Calculated properties

MnGa2Al [Fm-3m] by revPBE (remark: not the ground state) => net moment 0.94 μB/atom